| crystal | system | functional | remark | calculated E_gap [eV] |
|---|---|---|---|---|
| bilayer of α-In2Se3-type Ga2Se3 (fourfold side down) in AbBcA CbBaC stacking | sites lettered from the bottom, anions in capitals | LDA | not checked against measurements; rough, as the gap is nearly or fully closed | 0.07 |